Computed values

Y₂O₆S in C2/c was studied in r²SCAN, where its ratio of bulk modulus to shear modulus equals 2.51, its longitudinal sound velocity equals 6.48 km/s, its transverse elastic wave velocity v_t equals 3.31 km/s, its v_m equals 3.71 km/s, its T_Debye equals 485 K and its minimal lattice thermal conductivity (k_min) equals 1.4 W/m·K. In the lab, it shows a Debye temperature of 360 K (powder, calorimetric, common value for Y, La and Eu compounds, +/-50 K, heat-pulse calorimetry).
Ba4SrAl5Ge in P-6m2 was studied in r²SCAN, where its volume-normalised absorption cross-section of a small spherical particle in water over 400–700 nm equals 16 μm²/μm³ and its volume-normalised absorption cross-section of a small spherical particle in water over 700–1350 nm equals 4.6 μm²/μm³.